Calculated properties

We ran DFT-PBEsol on a (100) film of TiSi (about 7 Å thick, with Ta for the outermost Ti) and found that its work function is 4.09 eV. We ran r2SCAN+D3(BJ)-ATM on an isolated sheet of monoclinic molybdenum rhenium sulfide (MoReS₄) (space group C2/m, #12) (1 ML) and found that its work function is 4.63 eV. When the (11-20) surface of TaNbC2 (space group P-6m2) (7.6 Å film) is calculated with DFT-PBEsol, the work function is 3.88 eV. We ran optB88-vdW on the (001) surface of orthorhombic PtSi (space group Pnma) (12.0 Å film) and found that its work function is 4.94 eV. In experiments on PtSi (Pnma), the work function is 4.97 eV.